First-principles data

* In2AgNiPd in P3m1, at 4 GPa: r²SCAN density of states N(E) averaged over approximately E_F ± 0.2 eV 0.506 states/eV per atom, ħω_p (directional average) 6.543 eV, intraband plasma energy for polarisation parallel to the basal plane 6.795 eV, Drude ħω_p (c-axis component) 6.007 eV, ρ_0λ averaged over transport directions 9.002 10⁻¹⁶ Ω m², in-plane ρ_0 × λ (⊥ c) 8.802 10⁻¹⁶ Ω m²
* Ni2SnMg in Fm-3m: HSE density of states N(E) averaged over approximately E_F ± 0.2 eV 0.340 states/eV per atom, average Fermi velocity 9.491 10⁵ m/s
* SnMgAg in I4mm, constrained to the AgInSn lattice: PBEsol+SOC density of states N(E) averaged over approximately E_F ± 0.2 eV 0.400 states/eV per atom
* AuTiHf in P4/nmm: HISS+SOC density of states N(E) averaged over approximately E_F ± 0.2 eV 0.246 states/eV per atom
* Cu3Sr2O5 in Cmmm: BEEF-vdW density of states N(E) averaged over approximately E_F ± 0.2 eV 0.336 states/eV per atom
* PtIr2 in I4/mmm: WC density of states N(E) averaged over approximately E_F ± 0.2 eV 1.224 states/eV per atom, average Fermi velocity 4.822 10⁵ m/s
* CuCd5 in Pmmm, constrained to the Ag5Cu lattice: HSE density of states N(E) averaged over approximately E_F ± 0.2 eV 0.261 states/eV per atom
* ZnCuY2As2O2 in P-4m2: LDA density of states N(E) averaged over approximately E_F ± 0.2 eV 0.189 states/eV per atom
* Zr3RhGa3Ge2 in P-62m: MS-PBEl density of states N(E) averaged over approximately E_F ± 0.2 eV 0.724 states/eV per atom
* Al3NiW2 in R-3m, uniaxial [0001] strain of -4.5%: LDA density of states N(E) averaged over approximately E_F ± 0.2 eV 0.388 states/eV per atom
* C16 NiZr2: LAK density of states N(E) averaged over approximately E_F ± 0.2 eV 0.880 states/eV per atom
* AlAu2Ag in Cm: r²SCAN density of states N(E) averaged over approximately E_F ± 0.2 eV 0.224 states/eV per atom, average Fermi velocity 10.01 10⁵ m/s, ħω_p (directional average) 6.627 eV, ρ_0λ averaged over transport directions 12.96 10⁻¹⁶ Ω m²
* PdPtAl2 in P4/mmm, constrained to the Mg2PtPd lattice: MS1 density of states N(E) averaged over approximately E_F ± 0.2 eV 0.415 states/eV per atom, average Fermi velocity 6.675 10⁵ m/s
* ZnPdMg in Amm2: GGA-PBEsol density of states N(E) averaged over approximately E_F ± 0.2 eV 0.260 states/eV per atom, shear modulus (VRH average) 45.87 GPa, Young's modulus E in the Hill approximation 119.8 GPa, ħω_p (directional average) 6.073 eV, ρ_0λ averaged over transport directions 12.51 10⁻¹⁶ Ω m², ν_VRH 0.306
* InZrHf in P4/nmm: HSEsol density of states N(E) averaged over approximately E_F ± 0.2 eV 0.650 states/eV per atom
* ZrV2C2 in R-3m: r2SCAN+rVV10+SOC density of states N(E) averaged over approximately E_F ± 0.2 eV 0.381 states/eV per atom